Calculated properties

decomposition of *CH2C(C)CH to *CH2CC and *CH on CN-modified Ru(0001) (CN coverage 3.9 nm⁻²), surface cell area 1.02 nm² / RPBE//rev-vdW-DF2 (remark: the layer rearranges into a higher form than its reference, and a lower one may exist) / transition-state energy relative to the separately adsorbed products 0.84 eV
surface reaction O2(ads) → 2 O(ads) on O-precovered tetragonal MoSi2(112) (Si termination, 12.1 O/nm²), surface cell area 1.24 nm² / r2SCAN+rVV10//rev-vdW-DF2 (remark: the same calculation in rev-vdW-DF2 missed its lab check on clean surfaces' barriers; the surface itself rearranges; the layer rearranges into a higher form than its reference, and a lower one may exist; the layer has a lower arrangement that the search missed; may include a further rebuilding of the surface; the path may rise further; only an estimate, as no saddle converged) / transition-state energy relative to the separately adsorbed products 4.69 eV
the reaction HBr* → Br* + H* on Mo(110) precovered with 3.6 Br per nm², 1.12 nm² cell / RPBE//rev-vdW-DF2 (remark: the saddle is mainly another motion than the bond's breaking) / transition-state energy relative to the separately adsorbed products 2.29 eV
transfer of one hydrogen atom from HCOOH* to the surface, leaving HCOO*, on Rh(111) initially covered with 1.9 Cp rings/nm², surface cell area 1.57 nm² / rev-vdW-DF2 (remark: this method missed its lab check on clean surfaces' barriers) / transition-state energy relative to the separately adsorbed products 0.98 eV
reaction HI* → H* + I* on Al-terminated θ-CuAl2(001) precovered with 13.7 O per nm², surface cell area 1.46 nm² / optB88-vdW//rev-vdW-DF2 (remark: the same calculation in rev-vdW-DF2 missed its lab check on clean surfaces' barriers; the surface itself rearranges; the layer rearranges into a lower form than its reference; the layer has a lower arrangement that the search missed; the barrier may be far too high, as the path may not begin at the reactant's lowest pose; the saddle has no imaginary mode on a rigid slab; counts from the reactant's rearranged layer; the top may be too high, as its layer is in a higher form than the reactant's; may include a further rebuilding of the surface; the saddle is mainly another motion than the bond's breaking) / transition-state energy relative to the separately adsorbed products 3.85 eV
fragmentation of adsorbed SiH2Cl2 into adsorbed SiHCl2 and one hydrogen adatom on the Si-terminated (111) face of C54 TiSi2 precovered with chlorine at an areal density of 10.3 atoms/nm², surface cell area 1.36 nm² / r2SCAN+rVV10//rev-vdW-DF2 (remark: the same calculation in rev-vdW-DF2 missed its lab check on clean surfaces' barriers; the surface itself rearranges; the layer rearranges into a higher form than its reference, and a lower one may exist; an adsorbed state may be short-lived; the layer rearranges into a lower form than its reference; the layer has a lower arrangement that the search missed; counts from the reactant's rearranged layer; the top may be too high, as its layer is in a higher form than the reactant's; may include a further rebuilding of the surface) / transition-state energy relative to the separately adsorbed products 1.83 eV
reaction CO* → C* + O* on Al/Ni-terminated NiAl(110) precovered with 8.5 CO per nm², surface cell area 0.94 nm² / r2SCAN+rVV10//rev-vdW-DF2 (remark: the same calculation in rev-vdW-DF2 missed its lab check on clean surfaces' barriers; the surface itself rearranges; the barrier may be too high, as the path starts above the reactants' lowest state; the saddle has no imaginary mode on a rigid slab; the saddle is mainly another motion than the bond's breaking) / transition-state energy relative to the separately adsorbed products 1.97 eV
dissociation of adsorbed SiH2 into adsorbed SiH and H on Co/Si-terminated CoSi(100) at a preadsorbed Si coverage of 12.8 nm⁻², surface cell area 1.17 nm² / optB88-vdW//rev-vdW-DF2 (remark: the same calculation in rev-vdW-DF2 missed its lab check on clean surfaces' barriers; the surface itself rearranges; the layer rearranges into a higher form than its reference, and a lower one may exist) / transition-state energy relative to the separately adsorbed products 0.50 eV
elementary step RuCl(CO)* → RuCl* + CO* over the Al termination of RuAl(100) in the presence of preadsorbed iodine (5.6 atoms/nm²), surface cell area 1.07 nm² / rev-vdW-DF2 (remark: this method missed its lab check on clean surfaces' barriers; the surface itself rearranges; the barrier may be too high, as the path starts above the reactants' lowest state; the saddle has no imaginary mode on a rigid slab) / transition-state energy relative to the separately adsorbed products 0.76 eV
reaction ScCl* → Sc* + Cl* on Al/Sc-terminated Al3Sc(111) precovered with 12.1 N per nm², surface cell area 1.16 nm² / optB88-vdW//rev-vdW-DF2 (remark: the same calculation in rev-vdW-DF2 missed its lab check on clean surfaces' barriers; the surface itself rearranges; the layer rearranges into a higher form than its reference, and a lower one may exist; the layer rearranges into a lower form than its reference; the layer has a lower arrangement that the search missed; the barrier may be too high, as the path starts above the reactants' lowest state; may include a further rebuilding of the surface) / transition-state energy relative to the separately adsorbed products 0.88 eV
the reaction HF* → F* + H* on Ir(111) precovered with 13.6 F per nm², 1.03 nm² cell / optB88-vdW//rev-vdW-DF2 (remark: the same calculation in rev-vdW-DF2 missed its lab check on clean surfaces' barriers; only an estimate, as no saddle converged; a reactant or product has no intact minimum) / transition-state energy relative to the separately adsorbed products 1.05 eV / transition-state energy referenced to the vapour-phase reactant 0.92 eV / change in transition-state energy from the clean surface, with both energies relative to the gas 0.58 eV